Se in dilute solid solution in Nb3N (Pnma) was studied in r²SCAN, where its solution energy of Se on the N site equals 1.34 eV, its ΔH_sol(Se on N site) at saturation equals 3.20 eV and its Se_N defect relaxation volume ΔV_rel equals 15.2 Å³.